First-principles data

| crystal | theory | remark | adatom adsorption energy E_ads (gas-phase atom as zero, negative if bound) [eV] |
|---|---|---|---|
| single Mo adatom on Ru(0001) with 0.25 ML Sb substituted into the top layer | r2SCAN+rVV10 | this method missed its lab check on metal adatoms; the program warned about an electronic state; the slab's magnetism may be an artefact; the added element's arrangement is assumed | -4.075 |
| a single F adatom on Cu(100) | r2SCAN+rVV10 | not checked against measurements | -4.163 |
| a single Mo adatom on one layer of pseudomorphic Mo on W(110) | DFT-PBEsol | the same calculation in r2SCAN+rVV10 missed its lab check on metal adatoms; the added element's arrangement is assumed | -5.898 |
| single Ru adatom on Ta(110) with 0.25 ML Au substituted into the top layer | RPBE | the same calculation in r2SCAN+rVV10 missed its lab check on metal adatoms; the added element's arrangement is assumed | -5.819 |